Calculated properties

formula  space group  system  theory  remark  result
monoclinic ordered BiPTe$_{0.25}$S$_{0.75}$  Pm  -  BEEF-vdW  doubtful: it includes the strain energy of another functional's geometry  mixing enthalpy with respect to Pnma BiPTe and Pnma BiPS 21.11 meV atom⁻¹
rhombohedral Zr$_{6}$CI$_{12}$  R$\bar{3}$  substitutional tellurium on the iodine site (Te$_{\mathrm{I}}$) (3-fold site), sublattice concentration 1/24  MACE-MPA-0 (machine-learned potential)  -  substitution energy 0.6 eV
CsCl-type ScAu(110)  -  19.0 Å thick film  r2SCAN meta-GGA  -  work function 3.7 eV
sodium scandium chromium selenide (Na2ScCrSe4)  P2/m  S substitutional on Se (next to 1 Cr, 3 Na and 2 Sc), 1 of 16 replaced  DFT-LDA  -  cell spin magnetic moment 12 μ_B; maximum spin magnetic moment on a single atom 2.986 μ_B
hexagonal WN$_{2}$(10$\bar{1}$1)  P6$_{4}$22  15.8 Å thick film  DFT (PBEsol)  -  specific surface energy 1.7 J/m2
monoclinic Cd$_{3}$Zn$_{4}$O$_{7}$  Cm  substitutional yttrium on the zinc site (Y$_{\mathrm{Zn}}$) (site 4 of 4), sublattice concentration 1/8  MS0  -  calculated widest band gap in the vicinity of the Fermi level 0.469 eV; calculated gap between the highest occupied and lowest unoccupied levels 0.000 eV
rhombohedral Mg$_{2}$IrInO$_{6}$  R3  substitutional iron on the iridium site (Fe$_{\mathrm{Ir}}$), sublattice concentration 1/4  r2SCAN meta-GGA  not the ground state  substitution energy -1.4 eV
Ti2NAs  P63/mmc  neutral As vacancy, 32-atom cell, from the pure elements  DFT (PBEsol)  -  formation energy E$_{f}$ 2.5 eV
hexagonal MnCuGa(11$\bar{2}$0)  P$\bar{6}$m2  10.2 Å thick film  r2SCAN meta-GGA  -  mean density of states in a window of roughly ±0.2 eV centred on E$_{F}$ 0.504 states/eV per atom; spin polarisation near the Fermi level -42.55 %; maximum spin magnetic moment on a single atom 3.841 μ_B
rhombohedral Cu$_{3}$VS$_{3}$Se  R3m  substitutional bromine on the sulfur site (Br$_{\mathrm{S}}$), sublattice concentration 1/12  PET-OMat-S (machine-learned potential)  -  substitution energy 0.6 eV
orthorhombic Ni$_{3}$PtAg$_{5}$  Imm2  -  PBEsol+DMFT  -  calculated bandgap 0.0 eV
rhombohedral ordered Sc$_{0.4}$Ga$_{0.2}$Al$_{0.4}$N  R3m  neutral nitrogen monovacancy (V$_{\mathrm{N}}$) (site 4 of 5), 40-atom cell, μ$_{i}$ = μ$_{i}$(pure element)  r2SCAN+D3(BJ)  -  formation energy E$_{f}$ 4.7 eV